## cubic Li3Bi (Fm-3m), interstitial H
the study of a defect in HSE06 (on r2SCAN+rVV10's structures) results
EC − ED (HSE06): 0.76 eV
defect acceptor charge transition level (CTL) relative to EV from the HSE06 hybrid functional: 0.05 eV
deepest defect energy level above the VBM or below the CBM, whichever is closer (DFT-HSE06): 0.05 eV